r2SCAN meta-GGA run on ZrNbWN5 in #62 finished: magnetic moment = 0.00 μB per atom